{"formula": "monoclinic Au₂Pd₆V", "sg": "C2/m", "case": "+3% [001]/[010] shear strain", "xc": "HSE06", "D(E) averaged from about 0.2 eV below to about 0.2 eV above E_F [states/eV per atom]": 0.374, "spin polarization P close to the Fermi level [%]": 20.55, "maximum local spin moment [μB]": 2.045}